Calculated properties

SnF₄(001) facet, reaction Sn* + F* + CH4(g) → Sn(CH3)* + HF(g) at a top Sn atom (originally bonded to 6 F), 1.65 nm² cell | RPBE//r2SCAN+rVV10 (remark: not checked against measurements) | reaction energy of the ligand's uptake 0.22 eV
gas-phase dissociative ionization e⁻ + GaMe2(AsH3) → GaMe2 + AsH3⁺ + 2 e⁻ | ωB97M-V//ωB97X-D3(BJ) (remark: not checked against measurements) | thermochemical threshold energy at 0 K 9.86 eV
gaseous [Ca(OH)2]2 | PBE0-D3(BJ) | shortest Ca-O distance (centre to ligand) 2.017 Å | longest Ca-O distance (centre to ligand) 2.231 Å | intrinsic atomic orbital charge on the central Ca 1.86 e | Bader charge on the central Ca 1.64 e | distance between the two central atoms 3.406 Å
gas-phase dissociation Sb(vinyl)Cl2⁺ → SbCl2⁺ + C2H3 | ωB97M-V//ωB97X-D3(BJ) (remark: not checked against measurements) | dissociation energy at 0 K 1.86 eV
HfO2 (Pca21), C on O's site next to interstitial H, in its lowest form at each charge | DD-r2SCAN (remark: not checked against measurements) | lowest principal value of the elastic dipole (positive if it expands the crystal) (charge -1, Fermi level at the valence band top) 7.2 eV | middle principal value of the elastic dipole (positive if it expands the crystal) (charge -1, Fermi level at the valence band top) 10.9 eV | highest principal value of the elastic dipole (positive if it expands the crystal) (charge -1, Fermi level at the valence band top) 14.4 eV
galena (lead sulfide) (Fm3̄m, #225), Ta interstitial (Taᵢ) | r2SCAN+rVV10 with HSE06 band edges + a hydrogenic model with r2SCAN's band mass (remark: a lower state may be missing; spin-orbit coupling matters here, and is left out; less sure for a partly filled d or f shell; an unsure finite-size correction; this method missed its lab check) | transition level above valence band (+5/+4) 0.78 eV | transition level below conduction band (+5/+4) 0.03 eV
additional molybdenum atom in an amorphous SiBCN matrix containing 8% hydrogen, mean over cells' lowest sites | r²SCAN (remark: not checked against measurements; the glass is a bond-switching model; charge or spin leaves the guest in some cells; the guest binds to a flaw of the glass in some cells; a charge between them is left out, as it didn't stay on the guest; inside a band) | transition level above valence band (+4/+2) -0.51 eV
Hg2 Rh1 (P4/mmm, #123), r2SCAN structure | r²SCAN | ballistic conductance per area (across the (001) plane) 0.490 ×10¹⁵ S/m² | ballistic conductance per area (across the (100) plane) 0.446 ×10¹⁵ S/m² | ballistic conductance per area (across the (110) plane) 0.565 ×10¹⁵ S/m² | ballistic conductance per area (across the (101) plane) 0.449 ×10¹⁵ S/m² | ballistic conductance per area (across the (111) plane) 0.430 ×10¹⁵ S/m²
S-for-Al substitution at the Σ5 (310)[001] symmetric tilt grain boundary in NiAl of CsCl type, most stable site, one solute atom per 0.78 nm² | r²SCAN | shortest S-Ni distance from the solute 2.24 Å | shortest S-Al distance from the solute 2.45 Å | Voronoi volume of the S solute 12.8 Å³
CO adsorbed on hydroxylated monoclinic ZrO₂(1̄11) with 4.5 × 10¹⁴ bridging OH per cm², coverage 0.75 per nm², intact | RPA+rSE@PBEsol//r2SCAN+rVV10 (remark: not checked against measurements) | adsorption energy (negative if bound) -0.50 eV
(Zn, Si) co-doped layered hexagonal AlN with 4.17% Zn and 4.17% Si on the cation sites, layers held flat, stress-free, one quasi-random Al44Zn2Si2N48 cell | LDA (remark: not checked against measurements) | lattice constant a 3.272 Å | lattice constant c 4.123 Å
NF₃ on a Si(100)-(2×1) slab whose dimer atoms each carry one Cl, coverage 0.85 per nm², intact | RPBE-D3//r2SCAN+rVV10 (remark: not checked against measurements; at best metastable, as a reacted form is lower in r2SCAN+rVV10) | adsorption energy (negative if bound) -0.07 eV